Calculated properties

loss of O⁻ from MoO2H2 on gas-phase electron attachment to leave neutral Mo(O)H2 by r²SCAN-D4//ωB97X-D3(BJ) (remark: not checked against measurements) → thermochemical threshold at 0 K 5.27 eV
the gas-phase dissociative electron attachment e⁻ + SiCl3(Me-amd) → SiCl2(Me-amd) + Cl⁻, Me-amd: N,N'-dimethylacetamidinato by PBE0-D3(BJ)//ωB97X-D3(BJ) (remark: not checked against measurements) → thermochemical threshold at 0 K 0.99 eV